At the SevenNet-l3i5 (machine-learned potential) level, CaPdBN [P4/nmm] shows an isotropic shear modulus μ (Hill approximation) of 39.86 GPa, a Young's modulus (Voigt–Reuss–Hill average) of 106.0 GPa, an elastic stiffness constant C11 of 131.8 GPa, an elastic stiffness constant C12 of 89.72 GPa, an elastic stiffness constant C13 of 77.79 GPa and an elastic stiffness constant C33 of 181.1 GPa. At the MACE-MPA-0 (machine-learned potential) level, Al2 As1 Ga4 Sb5 [C2, monoclinic] shows an isotropic shear modulus μ (Hill approximation) of 26.38 GPa, a Young's modulus (Voigt–Reuss–Hill average) of 67.53 GPa, a Poisson's ratio from the Hill-averaged bulk and shear moduli of 0.280, a HV (empirical estimate) of 3.983 GPa, a speed of sound (longitudinal, polycrystalline) of 4.196 km s⁻¹ and a S-wave velocity of the polycrystalline material of 2.319 km s⁻¹. At the SevenNet-l3i5+D3(BJ) (machine-learned potential) level, Ga1 In6 P7 [R3, rhombohedral] shows an isotropic shear modulus μ (Hill approximation) of 35.18 GPa, a Young's modulus (Voigt–Reuss–Hill average) of 88.76 GPa, an elastic stiffness constant C11 of 112.3 GPa, an elastic stiffness constant C12 of 39.04 GPa, an elastic stiffness constant C13 of 34.92 GPa and an elastic stiffness constant C33 of 116.1 GPa. At the PET-OMAD-S (machine-learned potential) level, Cu3In2 [Cmce] shows an isotropic shear modulus μ (Hill approximation) of 29.40 GPa, a Young's modulus (Voigt–Reuss–Hill average) of 79.69 GPa, a total-energy difference E − E_P3̄m1 of 1.86 meV/atom, a Poisson's ratio from the Hill-averaged bulk and shear moduli of 0.355, a speed of sound (longitudinal, polycrystalline) of 3.862 km s⁻¹ and a S-wave velocity of the polycrystalline material of 1.831 km s⁻¹. According to PET-OMat-S (machine-learned potential), Ca3 In1 Ni8 [R3m, rhombohedral] has an isotropic shear modulus μ (Hill approximation) of 46.49 GPa, a Young's modulus (Voigt–Reuss–Hill average) of 121.0 GPa, an elastic stiffness constant C11 of 167.3 GPa, an elastic stiffness constant C12 of 72.08 GPa, an elastic stiffness constant C13 of 65.21 GPa and an elastic stiffness constant C33 of 176.1 GPa. According to DFT-PBEsol, Cs4 Ir1 S4 [C2/m, monoclinic] (remark: not the ground state) has an isotropic shear modulus μ (Hill approximation) of 7.61 GPa, a Young's modulus (Voigt–Reuss–Hill average) of 19.84 GPa, a highest spin moment of any atom of 1.225 μB, a Poisson's ratio from the Hill-averaged bulk and shear moduli of 0.304, a speed of sound (longitudinal, polycrystalline) of 2.428 km s⁻¹ and a S-wave velocity of the polycrystalline material of 1.287 km s⁻¹. According to PET-OMat-S (machine-learned potential), Be2SbN3 [Cmc21] has an isotropic shear modulus μ (Hill approximation) of 121.3 GPa, a Young's modulus (Voigt–Reuss–Hill average) of 291.2 GPa, a Poisson's ratio from the Hill-averaged bulk and shear moduli of 0.200, a speed of sound (longitudinal, polycrystalline) of 7.964 km s⁻¹, a S-wave velocity of the polycrystalline material of 4.876 km s⁻¹ and a Debye temperature ΘD from the average sound velocity of 747.4 K. According to MACE-MPA-0 (machine-learned potential), ScMnAu2 [P4/mmm] (remark: not the ground state) has an isotropic shear modulus μ (Hill approximation) of 24.88 GPa, a Young's modulus (Voigt–Reuss–Hill average) of 68.58 GPa, an elastic stiffness constant C11 of 139.1 GPa, an elastic stiffness constant C12 of 45.72 GPa, an elastic stiffness constant C13 of 99.69 GPa and an elastic stiffness constant C33 of 121.3 GPa.